HSE06 run on Sn5Ge4Si3 (space group Cm) finished: N(E) within ~0.4 eV of EF = 0.069 states/eV per atom
r2SCAN run on In3Sc6CdMg2 (space group C2/m), (100) biaxial strain, ε∥ = +2.4%, ε⊥ = 0 finished: N(E) within ~0.4 eV of EF = 0.831 states/eV per atom, ΔE vs. the undeformed cell = 12.14 meV atom⁻¹, mean in-plane stress σ∥ (positive = tensile) = 3.383 GPa
r2SCAN-L run on AlGa4N4Sb (space group Imm2) finished: N(E) within ~0.4 eV of EF = 0.136 states/eV per atom
PBEsol run on V3Nb3C2N4 (space group P3m1) finished: N(E) within ~0.4 eV of EF = 0.567 states/eV per atom, arithmetic mean of the Voigt and Reuss shear moduli = 156.7 GPa, VRH Young's modulus = 402.0 GPa, elastic constant C11 = 517.0 GPa, elastic constant C12 = 201.4 GPa, elastic constant C13 = 207.0 GPa
HSE06 run on Zn2Ni3CoSc6 (space group I4mm), ε_biax = -0.8% in the (001) plane finished: N(E) within ~0.4 eV of EF = 0.487 states/eV per atom, ΔE vs. the undeformed cell = 1.427 meV atom⁻¹, mean in-plane stress σ∥ (positive = tensile) = -1.624 GPa
PBEsol run on InZnPdZr (space group Imm2) finished: N(E) within ~0.4 eV of EF = 0.371 states/eV per atom, highest zone-center phonon frequency of the computed cell = 203.3 cm⁻¹
SOGGA11 run on LaBi2Sb (space group C2/m) finished: N(E) within ~0.4 eV of EF = 0.546 states/eV per atom
LDA run on NbTi3C (space group Pm-3m) finished: N(E) within ~0.4 eV of EF = 1.077 states/eV per atom
SCAN+rVV10 run on Sc4AsSbPBi (space group P2/m) finished: N(E) within ~0.4 eV of EF = 0.148 states/eV per atom, Sc4AsSb2Bi–Sc4AsP2Bi mixing energy (P2/m endmembers as reference) = 75.03 meV atom⁻¹
PBEsol+D3(BJ) run on Hg2KBSe2S2 (space group Pmn21) (remark: doubtful) finished: N(E) within ~0.4 eV of EF = 0.113 states/eV per atom
r2SCAN run on V3ZrB8 (space group P6/mmm) finished: N(E) within ~0.4 eV of EF = 0.337 states/eV per atom
PBEsol run on AlB2P3 (space group P3m1), at 5 GPa finished: N(E) within ~0.4 eV of EF = 0.148 states/eV per atom
PBEsol run on Al9NbTaHf (space group Fmm2) finished: N(E) within ~0.4 eV of EF = 0.247 states/eV per atom, arithmetic mean of the Voigt and Reuss shear moduli = 102.7 GPa, VRH Young's modulus = 242.9 GPa, isotropic Poisson ratio (VRH) = 0.183, longitudinal wave velocity of the polycrystalline aggregate = 6.639 km/s, transverse acoustic velocity vT in polycrystalline form = 4.135 km/s
PBEsol run on Zr4Hf2B3C (space group C2) (remark: doubtful: it relaxed to a cell whose proportions differ from the given one's by over 8%) finished: N(E) within ~0.4 eV of EF = 0.621 states/eV per atom, arithmetic mean of the Voigt and Reuss shear moduli = 83.27 GPa, VRH Young's modulus = 209.7 GPa, highest zone-center phonon frequency of the computed cell = 587.0 cm⁻¹, HfZr2C2–HfZr2B2 mixing energy (Immm endmembers as reference) = -0.523 meV atom⁻¹, isotropic Poisson ratio (VRH) = 0.259
HSE03 run on GaCo2Ta (space group I4/mmm) finished: N(E) within ~0.4 eV of EF = 0.266 states/eV per atom, DOS spin polarization near EF = 11.10 %, largest atomic spin magnetic moment = 1.337 μB
HSE12s run on Mg3Hf3NiPd5 (space group Cmm2), at 16 GPa finished: N(E) within ~0.4 eV of EF = 0.458 states/eV per atom